Relaxed structures from a DFT study of an ordered alloy with O on 1 of 8 N sites in TiN (Fm-3m); neutral Ti8N7O cell of symmetry Fm-3m, in tension along [100]

They can include metastable forms, forms that only their symmetry keeps from distorting, and reference structures, such as a clean host or a free molecule. Many lattices were held, and may come from another functional.

The crystal with its guest (Ti8N7O), relaxed in r2SCAN with the lattice free:
{"group": "Fm-3m", "cell": {"a": 8.48}, "sites": [["N", "4b", 0, 0, 0.5], ["N", "24d", 0, 0.25, 0.25], ["O", "4a", 0, 0, 0], ["Ti", "8c", 0.25, 0.25, 0.25], ["Ti", "24e", 0, 0, 0.2607]]}

The crystal with its guest (Ti8N7O), relaxed in r2SCAN with its tensile strain held at 1% and its other strains free:
{"group": "I4/mmm", "cell": {"a": 5.985, "c": 8.564}, "sites": [["N", "2b", 0, 0, 0.5], ["N", "4c", 0, 0.5, 0], ["N", "8f", 0.25, 0.25, 0.25], ["O", "2a", 0, 0, 0], ["Ti", "4d", 0, 0.5, 0.25], ["Ti", "4e", 0, 0, 0.262], ["Ti", "8h", 0.2397, 0.2397, 0.5]]}

The crystal with its guest (Ti8N7O), relaxed in r2SCAN with its tensile strain held at 2.5% and its other strains free:
{"group": "I4/mmm", "cell": {"a": 5.969, "c": 8.692}, "sites": [["N", "2b", 0, 0, 0.5], ["N", "4c", 0, 0.5, 0], ["N", "8f", 0.25, 0.25, 0.25], ["O", "2a", 0, 0, 0], ["Ti", "4d", 0, 0.5, 0.25], ["Ti", "4e", 0, 0, 0.2642], ["Ti", "8h", 0.2402, 0.2402, 0.5]]}

The crystal with its guest (Ti8N7O), relaxed in r2SCAN with its tensile strain held at 5% and its other strains free:
{"group": "I4/mmm", "cell": {"a": 5.944, "c": 8.904}, "sites": [["N", "2b", 0, 0, 0.5], ["N", "4c", 0, 0.5, 0], ["N", "8f", 0.25, 0.25, 0.25], ["O", "2a", 0, 0, 0], ["Ti", "4d", 0, 0.5, 0.25], ["Ti", "4e", 0, 0, 0.2685], ["Ti", "8h", 0.2413, 0.2413, 0.5]]}

The crystal with its guest (Ti8N7O), relaxed in r2SCAN with its tensile strain held at 7.5% and its other strains free:
{"group": "I4/mmm", "cell": {"a": 5.921, "c": 9.116}, "sites": [["N", "2b", 0, 0, 0.5], ["N", "4c", 0, 0.5, 0], ["N", "8f", 0.25, 0.25, 0.25], ["O", "2a", 0, 0, 0], ["Ti", "4d", 0, 0.5, 0.25], ["Ti", "4e", 0, 0, 0.2729], ["Ti", "8h", 0.2425, 0.2425, 0.5]]}

The crystal with its guest (Ti8N7O), relaxed in r2SCAN with its tensile strain held at 10% and its other strains free:
{"group": "I4/mmm", "cell": {"a": 5.9, "c": 9.328}, "sites": [["N", "2b", 0, 0, 0.5], ["N", "4c", 0, 0.5, 0], ["N", "8f", 0.25, 0.25, 0.25], ["O", "2a", 0, 0, 0], ["Ti", "4d", 0, 0.5, 0.25], ["Ti", "4e", 0, 0, 0.2771], ["Ti", "8h", 0.2437, 0.2437, 0.5]]}

The crystal with its guest (Ti8N7O), relaxed in r2SCAN with its tensile strain held at 11.25% and its other strains free:
{"group": "I4/mmm", "cell": {"a": 5.888, "c": 9.434}, "sites": [["N", "2b", 0, 0, 0.5], ["N", "4c", 0, 0.5, 0], ["N", "8f", 0.25, 0.25, 0.25], ["O", "2a", 0, 0, 0], ["Ti", "4d", 0, 0.5, 0.25], ["Ti", "4e", 0, 0, 0.2785], ["Ti", "8h", 0.2438, 0.2438, 0.5]]}

The crystal with its guest (Ti8N7O), relaxed in r2SCAN with its tensile strain held at 15% and its other strains free:
{"group": "I4/mmm", "cell": {"a": 5.853, "c": 9.752}, "sites": [["N", "2b", 0, 0, 0.5], ["N", "4c", 0, 0.5, 0], ["N", "8f", 0.25, 0.25, 0.25], ["O", "2a", 0, 0, 0], ["Ti", "4d", 0, 0.5, 0.25], ["Ti", "4e", 0, 0, 0.2826], ["Ti", "8h", 0.2443, 0.2443, 0.5]]}

The crystal with its guest (Ti8N7O), relaxed in r2SCAN with its tensile strain held at 17.5% and its other strains free:
{"group": "I4/mmm", "cell": {"a": 5.831, "c": 9.964}, "sites": [["N", "2b", 0, 0, 0.5], ["N", "4c", 0, 0.5, 0], ["N", "8f", 0.25, 0.25, 0.25], ["O", "2a", 0, 0, 0], ["Ti", "4d", 0, 0.5, 0.25], ["Ti", "4e", 0, 0, 0.2851], ["Ti", "8h", 0.2447, 0.2447, 0.5]]}

The crystal with its guest (Ti8N7O), relaxed in r2SCAN with its tensile strain held at 12.5% and its other strains free:
{"group": "I4/mmm", "cell": {"a": 5.877, "c": 9.54}, "sites": [["N", "2b", 0, 0, 0.5], ["N", "4c", 0, 0.5, 0], ["N", "8f", 0.25, 0.25, 0.25], ["O", "2a", 0, 0, 0], ["Ti", "4d", 0, 0.5, 0.25], ["Ti", "4e", 0, 0, 0.2801], ["Ti", "8h", 0.2441, 0.2441, 0.5]]}

The crystal with its guest (Ti8N7O), relaxed in PBEsol with the lattice free:
{"group": "Fm-3m", "cell": {"a": 8.423}, "sites": [["N", "4a", 0, 0, 0], ["N", "24d", 0, 0.25, 0.25], ["O", "4b", 0, 0, 0.5], ["Ti", "8c", 0.25, 0.25, 0.25], ["Ti", "24e", 0, 0, 0.24]]}

The crystal with its guest (Ti8N7O), relaxed in PBEsol with its tensile strain held at 1% and its other strains free:
{"group": "I4/mmm", "cell": {"a": 5.946, "c": 8.507}, "sites": [["N", "2b", 0, 0, 0.5], ["N", "4c", 0, 0.5, 0], ["N", "8f", 0.25, 0.25, 0.25], ["O", "2a", 0, 0, 0], ["Ti", "4d", 0, 0.5, 0.25], ["Ti", "4e", 0, 0, 0.2611], ["Ti", "8h", 0.2403, 0.2403, 0.5]]}

The crystal with its guest (Ti8N7O), relaxed in PBEsol with its tensile strain held at 2.5% and its other strains free:
{"group": "I4/mmm", "cell": {"a": 5.931, "c": 8.634}, "sites": [["N", "2b", 0, 0, 0.5], ["N", "4c", 0, 0.5, 0], ["N", "8f", 0.25, 0.25, 0.25], ["O", "2a", 0, 0, 0], ["Ti", "4d", 0, 0.5, 0.25], ["Ti", "4e", 0, 0, 0.2633], ["Ti", "8h", 0.2409, 0.2409, 0.5]]}

The crystal with its guest (Ti8N7O), relaxed in PBEsol with its tensile strain held at 5% and its other strains free:
{"group": "I4/mmm", "cell": {"a": 5.908, "c": 8.844}, "sites": [["N", "2b", 0, 0, 0.5], ["N", "4c", 0, 0.5, 0], ["N", "8f", 0.25, 0.25, 0.25], ["O", "2a", 0, 0, 0], ["Ti", "4d", 0, 0.5, 0.25], ["Ti", "4e", 0, 0, 0.2679], ["Ti", "8h", 0.2419, 0.2419, 0.5]]}

The crystal with its guest (Ti8N7O), relaxed in PBEsol with its tensile strain held at 7.5% and its other strains free:
{"group": "I4/mmm", "cell": {"a": 5.886, "c": 9.055}, "sites": [["N", "2b", 0, 0, 0.5], ["N", "4c", 0, 0.5, 0], ["N", "8f", 0.25, 0.25, 0.25], ["O", "2a", 0, 0, 0], ["Ti", "4d", 0, 0.5, 0.25], ["Ti", "4e", 0, 0, 0.2723], ["Ti", "8h", 0.2429, 0.2429, 0.5]]}

The crystal with its guest (Ti8N7O), relaxed in PBEsol with its tensile strain held at 10% and its other strains free:
{"group": "I4/mmm", "cell": {"a": 5.865, "c": 9.266}, "sites": [["N", "2b", 0, 0, 0.5], ["N", "4c", 0, 0.5, 0], ["N", "8f", 0.25, 0.25, 0.25], ["O", "2a", 0, 0, 0], ["Ti", "4d", 0, 0.5, 0.25], ["Ti", "4e", 0, 0, 0.2763], ["Ti", "8h", 0.2439, 0.2439, 0.5]]}

The crystal with its guest (Ti8N7O), relaxed in PBEsol with its tensile strain held at 15% and its other strains free:
{"group": "I4/mmm", "cell": {"a": 5.819, "c": 9.687}, "sites": [["N", "2b", 0, 0, 0.5], ["N", "4c", 0, 0.5, 0], ["N", "8f", 0.25, 0.25, 0.25], ["O", "2a", 0, 0, 0], ["Ti", "4d", 0, 0.5, 0.25], ["Ti", "4e", 0, 0, 0.2822], ["Ti", "8h", 0.2449, 0.2449, 0.5]]}

The crystal with its guest (Ti8N7O), relaxed in PBEsol with its tensile strain held at 17.5% and its other strains free:
{"group": "I4/mmm", "cell": {"a": 5.799, "c": 9.897}, "sites": [["N", "2b", 0, 0, 0.5], ["N", "4c", 0, 0.5, 0], ["N", "8f", 0.25, 0.25, 0.25], ["O", "2a", 0, 0, 0], ["Ti", "4d", 0, 0.5, 0.25], ["Ti", "4e", 0, 0, 0.2851], ["Ti", "8h", 0.2453, 0.2453, 0.5]]}

The crystal with its guest (Ti8N7O), relaxed in PBEsol with its tensile strain held at 12.5% and its other strains free:
{"group": "I4/mmm", "cell": {"a": 5.843, "c": 9.476}, "sites": [["N", "2b", 0, 0, 0.5], ["N", "4c", 0, 0.5, 0], ["N", "8f", 0.25, 0.25, 0.25], ["O", "2a", 0, 0, 0], ["Ti", "4d", 0, 0.5, 0.25], ["Ti", "4e", 0, 0, 0.2796], ["Ti", "8h", 0.2445, 0.2445, 0.5]]}

The crystal with its guest (Ti8N7O), relaxed in RPBE with the lattice free:
{"group": "Fm-3m", "cell": {"a": 8.568}, "sites": [["N", "4b", 0, 0, 0.5], ["N", "24d", 0, 0.25, 0.25], ["O", "4a", 0, 0, 0], ["Ti", "8c", 0.25, 0.25, 0.25], ["Ti", "24e", 0, 0, 0.2611]]}

The crystal with its guest (Ti8N7O), relaxed in RPBE with its tensile strain held at 1% and its other strains free:
{"group": "I4/mmm", "cell": {"a": 6.047, "c": 8.654}, "sites": [["N", "2b", 0, 0, 0.5], ["N", "4c", 0, 0.5, 0], ["N", "8f", 0.25, 0.25, 0.25], ["O", "2a", 0, 0, 0], ["Ti", "4d", 0, 0.5, 0.25], ["Ti", "4e", 0, 0, 0.2624], ["Ti", "8h", 0.2393, 0.2393, 0.5]]}

The crystal with its guest (Ti8N7O), relaxed in RPBE with its tensile strain held at 2.5% and its other strains free:
{"group": "I4/mmm", "cell": {"a": 6.03, "c": 8.782}, "sites": [["N", "2b", 0, 0, 0.5], ["N", "4c", 0, 0.5, 0], ["N", "8f", 0.25, 0.25, 0.25], ["O", "2a", 0, 0, 0], ["Ti", "4d", 0, 0.5, 0.25], ["Ti", "4e", 0, 0, 0.2647], ["Ti", "8h", 0.2399, 0.2399, 0.5]]}

The crystal with its guest (Ti8N7O), relaxed in RPBE with its tensile strain held at 5% and its other strains free:
{"group": "I4/mmm", "cell": {"a": 6.004, "c": 8.996}, "sites": [["N", "2b", 0, 0, 0.5], ["N", "4c", 0, 0.5, 0], ["N", "8f", 0.25, 0.25, 0.25], ["O", "2a", 0, 0, 0], ["Ti", "4d", 0, 0.5, 0.25], ["Ti", "4e", 0, 0, 0.2691], ["Ti", "8h", 0.241, 0.241, 0.5]]}

The crystal with its guest (Ti8N7O), relaxed in RPBE with its tensile strain held at 7.5% and its other strains free:
{"group": "I4/mmm", "cell": {"a": 5.98, "c": 9.211}, "sites": [["N", "2b", 0, 0, 0.5], ["N", "4c", 0, 0.5, 0], ["N", "8f", 0.25, 0.25, 0.25], ["O", "2a", 0, 0, 0], ["Ti", "4d", 0, 0.5, 0.25], ["Ti", "4e", 0, 0, 0.2734], ["Ti", "8h", 0.2422, 0.2422, 0.5]]}

The crystal with its guest (Ti8N7O), relaxed in RPBE with its tensile strain held at 10% and its other strains free:
{"group": "I4/mmm", "cell": {"a": 5.957, "c": 9.425}, "sites": [["N", "2b", 0, 0, 0.5], ["N", "4c", 0, 0.5, 0], ["N", "8f", 0.25, 0.25, 0.25], ["O", "2a", 0, 0, 0], ["Ti", "4d", 0, 0.5, 0.25], ["Ti", "4e", 0, 0, 0.2772], ["Ti", "8h", 0.2431, 0.2431, 0.5]]}

The crystal with its guest (Ti8N7O), relaxed in RPBE with its tensile strain held at 15% and its other strains free:
{"group": "I4/mmm", "cell": {"a": 5.908, "c": 9.853}, "sites": [["N", "2b", 0, 0, 0.5], ["N", "4c", 0, 0.5, 0], ["N", "8f", 0.25, 0.25, 0.25], ["O", "2a", 0, 0, 0], ["Ti", "4d", 0, 0.5, 0.25], ["Ti", "4e", 0, 0, 0.2828], ["Ti", "8h", 0.244, 0.244, 0.5]]}

The crystal with its guest (Ti8N7O), relaxed in RPBE with its tensile strain held at 12.5% and its other strains free:
{"group": "I4/mmm", "cell": {"a": 5.933, "c": 9.639}, "sites": [["N", "2b", 0, 0, 0.5], ["N", "4c", 0, 0.5, 0], ["N", "8f", 0.25, 0.25, 0.25], ["O", "2a", 0, 0, 0], ["Ti", "4d", 0, 0.5, 0.25], ["Ti", "4e", 0, 0, 0.2802], ["Ti", "8h", 0.2437, 0.2437, 0.5]]}
